With harmonic transition-state theory on r2SCAN+rVV10//rev-vdW-DF2, we obtain for the reaction CH2C(O)CHCCH* → CH2CCHCCH* + O* on Mo(110) (remark: the same calculation in rev-vdW-DF2 missed its lab check on barriers) a log10 of the rate constant of the forward reaction in s⁻¹ at 200 °C of 5.4, a log10 of the rate constant of the forward reaction in s⁻¹ at 300 °C of 6.7, a log10 of the rate constant of the forward reaction in s⁻¹ at 400 °C of 7.7 and a lg(k_rev/s⁻¹) at 300 °C, site-normalised, unit coverages of -7.0.
With harmonic transition-state theory on r2SCAN+rVV10//rev-vdW-DF2, we obtain for CCHCHCHC(C)CHC* → CCHC(C)CHCHCC* + H* on Ru(0001) precovered with 2.0 CN/nm² (simulation cell of 1.02 nm² in the surface plane) (remark: the same calculation in rev-vdW-DF2 missed its lab check on clean surfaces' barriers) a log10 of the rate constant of the forward reaction in s⁻¹ at 200 °C of -1.1, a log10 of the rate constant of the forward reaction in s⁻¹ at 300 °C of 1.5, a log10 of the rate constant of the forward reaction in s⁻¹ at 400 °C of 3.3 and a lg(k_rev/s⁻¹) at 300 °C, site-normalised, unit coverages of 3.4.